DFT results

When a defect pair of a chlorine substitutional on oxygen and a gallium substitutional on zirconium in monoclinic ZrO2 (space group P2_1/c, no. 14) (charge -1, spin 1/2, on the O site with 3 Zr at a mean 2.09 Å, about C1 symmetry, nucleus: Cl with 1 Ga at 2.34 Å and 2 Zr at 2.51 to 2.54 Å, part of the defect, 2.51 Å from the atom with the most spin) is calculated with DD-PBE0 on HSE06 geometries (remark: this charge is never the stable one), the quadrupole coupling eQVzz/h of ³⁵Cl is -17.0 MHz and the net spin on the atom (in its Voronoi cell) is 0.010 electrons.
We ran PBEsol on HSE06 geometries on a chlorine substitutional on oxygen in cubic Y2O3 (space group Ia-3, no. 206) (charge -1, spin 1, about C1 symmetry, nucleus: Cl with 4 Y at 2.54 to 2.75 Å and 2 O at 2.90 Å, part of the defect, 2.66 Å from the atom with the most spin) and found that its quadrupole coupling eQVzz/h of ³⁵Cl is -4.91 MHz and its net spin on the atom (in its Voronoi cell) is 0.016 electrons.